First-principles data

[LAK on r²SCAN geometries] amorphous InGaZnO4 (cooled at 270 K/ps), In atom (bonded to 5 O and 1 H; to 5 O without the defect; 1.91 Å from the defect) at an O vacancy holding one H (charge -1; as H on metal; the missing O was bonded to 2 In and 2 Zn; nearest metals Zn at 1.9 Å, In at 2.0 Å, In at 2.5 Å, Zn at 2.8 Å and In at 3.5 Å) (remark: such values missed their lab check, which had only other elements; a learned potential made the glass; metals trap two of the electrons, and in HSE06 such forms are almost never as stable as charge +1; includes a lasting rearrangement of the glass): quadrupole coupling C_Q of ¹¹⁵In = 233 MHz